{"compound": "bare (0001) surface of α-Al2O3", "system": "N atom (bonded to 2 C and Ta, and to Al of the surface; N-C 1.49 Å, N-Ta 2.22 Å, N-surface Al 1.99 Å) of intact adsorbed Ta(NMe2)5, at a coverage of 0.73/nm²", "method": "r2SCAN+rVV10", "remark": "partly dissociated, with a bond stretched by over 18%; at best metastable, as a reacted form is lower", "height above the adsorbate-free surface's top heavy atom [Å]": 2.4}